Computed values

Hf3TiO8 (Immm) by CHGNet 0.3.0 (machine-learned potential) (remark: doubtful: the cell and its end members may not have kept one structure) -> energy of mixing from TiO2 and HfO2 in the P42/mnm structure 11.62 meV/atom
ordered Hf0.5Ti0.5O2 (I41md) by PBEsol0 (remark: doubtful: it includes the strain energy of another functional's geometry) -> energy of mixing from TiO2 and HfO2 in the P42/mnm structure 24.87 meV/atom